Compound	Symmetry	Case	Method	Remark	Result	measured
BaSrIrNiO$_6$	F$\bar{4}$3m	-	HSE06	-	density 7.565 g cm⁻³; mean nearest-neighbour distance 2.109 Å; a-axis lattice constant 7.948 Å; mean nearest-neighbour (NN) distance of barium for a coordination number of 12 2.811 Å; mean nearest-neighbour (NN) distance of strontium for a coordination number of 12 2.811 Å	-
RbCN	Pmmn	-	HSE06	-	density 2.297 g cm⁻³; mean nearest-neighbour distance 1.790 Å; a-axis lattice constant 4.509 Å; b-axis lattice constant 6.506 Å; unit-cell edge length c 5.494 Å; Rb-site bond length averaged over the 8 nearest neighbours 3.216 Å	RbCN (cubic, Fm-3m): density 2.32 g/cm³
CsRbZn$_2$P$_2$	P$\bar{3}$m1	-	r2SCAN	-	density 4.180 g cm⁻³; mean nearest-neighbour distance 2.800 Å; a-axis lattice constant 4.088 Å; unit-cell edge length c 11.28 Å; Rb-site bond length averaged over the 12 nearest neighbours 3.600 Å	-
SrCu$_2$	Fd$\bar{3}$m	-	r2SCAN	-	density 6.161 g cm⁻³; mean nearest-neighbour distance 2.892 Å; a-axis lattice constant 7.736 Å; Cu-site bond length averaged over the 6 nearest neighbours 2.735 Å	-
FrRbAg2TeSe	C2/m	-	r2SCAN	-	density 5.912 g cm⁻³; mean nearest-neighbour distance 3.019 Å; a-axis lattice constant 22.88 Å; b-axis lattice constant 4.710 Å; unit-cell edge length c 8.152 Å; angle β between the conventional lattice vectors a and c 110.9 deg	-
gahnite (zinc aluminate)	-	-0.5% biaxial strain in the (001) plane	r2SCAN	-	density 4.637 g cm⁻³; mean nearest-neighbour distance 1.912 Å; shortest bond length from Al to its first coordination sphere 1.906 Å; maximum first-shell bond length around aluminum 1.915 Å; strain perpendicular to the (001) plane 0.540 %	unstrained ZnAl2O4 (gahnite, Fd-3m): density 4.62 g/cm³ (298 K)
MgCdZnSe$_3$	P6$_3$mc	-	r2SCAN	-	density 4.685 g cm⁻³; mean nearest-neighbour distance 2.528 Å; a-axis lattice constant 4.178 Å; unit-cell edge length c 20.59 Å; Se-site bond length averaged over the 4 nearest neighbours 2.565 Å	-
Sr2SeI2	P-3m1	-	HSE06+D3	-	density 4.250 g cm⁻³; mean nearest-neighbour distance 3.204 Å; a-axis lattice constant 4.577 Å; unit-cell edge length c 10.94 Å; Se-site bond length averaged over the 6 nearest neighbours 3.174 Å	-
Mo$_5$Ru$_3$	P4/mmm	-	r2SCAN	-	density 10.79 g cm⁻³; mean nearest-neighbour distance 2.652 Å; a-axis lattice constant 3.132 Å; unit-cell edge length c 12.29 Å; average first-shell bond length around the Mo site 2.848 Å	-
LaIrSi$_3$	I4mm	-	PBEsol	-	density 7.764 g cm⁻³; mean nearest-neighbour distance 2.524 Å; a-axis lattice constant 4.255 Å; unit-cell edge length c 9.814 Å; La-site bond length averaged over the 17 nearest neighbours 3.257 Å	a = 4.278, c = 9.831 Å (BaNiSn3 type, powder x-ray diffraction)
HfTiZr$_2$S$_2$Se$_6$	P1	-	rVV10	-	density 5.367 g cm⁻³; mean nearest-neighbour distance 2.580 Å; a-axis lattice constant 7.117 Å; b-axis lattice constant 7.151 Å; unit-cell edge length c 7.457 Å; mean nearest-neighbour (NN) distance of hafnium for a coordination number of 6 2.671 Å	-
Cu4Mg2SiGeS8	Pm	-	HSE06	-	density 3.551 g cm⁻³; mean nearest-neighbour distance 2.249 Å; a-axis lattice constant 6.226 Å; b-axis lattice constant 7.613 Å; unit-cell edge length c 6.510 Å; angle β between the conventional lattice vectors a and c 90.08 deg	-
YLaPdCu	F$\bar{4}$3m	-	r2SCAN	-	density 7.199 g cm⁻³; mean nearest-neighbour distance 3.100 Å; a-axis lattice constant 7.160 Å; La-site bond length averaged over the 8 nearest neighbours 3.100 Å	-
KB$_2$AsO$_6$	R$\bar{3}$	-	r2SCAN	-	density 3.353 g cm⁻³; mean nearest-neighbour distance 1.555 Å; a-axis lattice constant 4.680 Å; unit-cell edge length c 18.14 Å; As-site bond length averaged over the 6 nearest neighbours 1.828 Å	-
titanium monosilicide	P6$_3$/mmc	-	r2SCAN	-	density 4.249 g cm⁻³; mean nearest-neighbour distance 2.655 Å; a-axis lattice constant 2.876 Å; unit-cell edge length c 8.287 Å; Si-site bond length averaged over the 6 nearest neighbours 2.655 Å	TiSi (Pnma): density 4.21 g/cm³ (X-ray)
CaAl$_2$P$_2$	R$\bar{3}$m	-	r2SCAN	-	density 2.425 g cm⁻³; mean nearest-neighbour distance 2.528 Å; a-axis lattice constant 3.841 Å; unit-cell edge length c 25.09 Å; P-site bond length averaged over the 3 nearest neighbours 2.429 Å	-
B1 tantalum carbide	-	+3% uniaxial strain along [110]	r2SCAN	-	density 14.22 g cm⁻³; mean nearest-neighbour distance 2.222 Å; shortest bond length from C to its first coordination sphere 2.222 Å; maximum first-shell bond length around carbon 2.253 Å; mean strain normal to the load axis -0.752 %	unstrained TaC (Fm-3m): density 14.7 g/cm³ (listed as bulk density)
MnPt$_3$Ga$_2$	P$\bar{3}$m1	-	r2SCAN	not the ground state	density 14.40 g cm⁻³; mean nearest-neighbour distance 2.591 Å; a-axis lattice constant 4.345 Å; unit-cell edge length c 5.497 Å; Pt-site bond length averaged over the 14 nearest neighbours 2.905 Å	-
FrLiHgTeSe	C222$_1$	-	r2SCAN	-	density 6.485 g cm⁻³; mean nearest-neighbour distance 2.964 Å; a-axis lattice constant 6.490 Å; b-axis lattice constant 15.57 Å; unit-cell edge length c 6.457 Å; mean nearest-neighbour (NN) distance of selenium for a coordination number of 4 2.696 Å	-
CrCoNi$_3$	Cm	-	r2SCAN	-	density 8.713 g cm⁻³; mean nearest-neighbour distance 2.438 Å; a-axis lattice constant 7.794 Å; b-axis lattice constant 3.557 Å; unit-cell edge length c 5.506 Å; angle β between the conventional lattice vectors a and c 134.2 deg	-
SrAg2GaZn	Imm2	-	r2SCAN	-	density 6.646 g cm⁻³; mean nearest-neighbour distance 2.744 Å; a-axis lattice constant 4.549 Å; b-axis lattice constant 4.557 Å; unit-cell edge length c 10.57 Å; Zn-site bond length averaged over the 4 nearest neighbours 2.649 Å	-
Cd$_2$Pb$_3$S$_2$Te$_3$	R3m	-	r2SCAN	-	density 5.847 g cm⁻³; mean nearest-neighbour distance 2.829 Å; a-axis lattice constant 4.436 Å; unit-cell edge length c 64.67 Å; Pb-site bond length averaged over the 4 nearest neighbours 3.082 Å	-
LiNa2SbSeS3	Cm	-	r2SCAN	-	density 3.053 g cm⁻³; mean nearest-neighbour distance 2.525 Å; a-axis lattice constant 6.902 Å; b-axis lattice constant 10.47 Å; unit-cell edge length c 6.264 Å; angle β between the conventional lattice vectors a and c 122.8 deg	-
calcium pyroniobate	Cmc2$_1$	-	HSE06	-	density 4.388 g cm⁻³; mean nearest-neighbour distance 1.971 Å; a-axis lattice constant 3.866 Å; b-axis lattice constant 26.48 Å; unit-cell edge length c 5.590 Å; average first-shell bond length around the Ca site 2.656 Å	Ca2Nb2O7 (phase not stated): density 4.39 g/cm³
Hf2Ga	I4/mmm	-	r2SCAN	-	density 11.96 g cm⁻³; mean nearest-neighbour distance 2.900 Å; a-axis lattice constant 3.336 Å; unit-cell edge length c 10.64 Å; Hf-site bond length averaged over the 14 nearest neighbours 3.157 Å	-
Cs2ScInBr6	R-3	-	r2SCAN	-	density 3.933 g cm⁻³; mean nearest-neighbour distance 2.924 Å; a-axis lattice constant 8.289 Å; unit-cell edge length c 19.26 Å; Cs-site bond length averaged over the 6 nearest neighbours 3.834 Å	-
Sc4Ge2Br3Cl	Cm	-	r2SCAN+D3(BJ)	-	density 4.131 g cm⁻³; mean nearest-neighbour distance 2.701 Å; a-axis lattice constant 20.12 Å; b-axis lattice constant 3.832 Å; unit-cell edge length c 6.626 Å; angle β between the conventional lattice vectors a and c 109.2 deg	-
Sc$_2$BiAsO$_6$	R3m	-	r2SCAN	-	density 5.307 g cm⁻³; mean nearest-neighbour distance 1.942 Å; a-axis lattice constant 5.810 Å; unit-cell edge length c 15.09 Å; Bi-site bond length averaged over the 3 nearest neighbours 2.128 Å	-
Co4Pd5	I4/mmm	-	PBEsol	-	density 10.93 g cm⁻³; mean nearest-neighbour distance 2.541 Å; a-axis lattice constant 8.045 Å; unit-cell edge length c 3.604 Å; Pd-site bond length averaged over the 12 nearest neighbours 2.650 Å	-
BaSrCdB$_2$O$_6$	Cm	-	r2SCAN	-	density 5.266 g cm⁻³; mean nearest-neighbour distance 1.692 Å; a-axis lattice constant 9.532 Å; b-axis lattice constant 5.293 Å; unit-cell edge length c 6.482 Å; angle β between the conventional lattice vectors a and c 118.7 deg	-
Zn$_6$SeS$_5$	P31m	-	r2SCAN	-	density 4.351 g cm⁻³; mean nearest-neighbour distance 2.342 Å; a-axis lattice constant 6.647 Å; unit-cell edge length c 6.298 Å; mean nearest-neighbour (NN) distance of sulfur for a coordination number of 4 2.338 Å; mean nearest-neighbour (NN) distance of selenium for a coordination number of 4 2.439 Å	-
Ba$_3$Bi$_4$O$_9$	R32	-	PBEsol	-	density 7.577 g cm⁻³; mean nearest-neighbour distance 2.270 Å; a-axis lattice constant 6.293 Å; unit-cell edge length c 26.68 Å; Bi-site bond length averaged over the 6 nearest neighbours 2.530 Å	-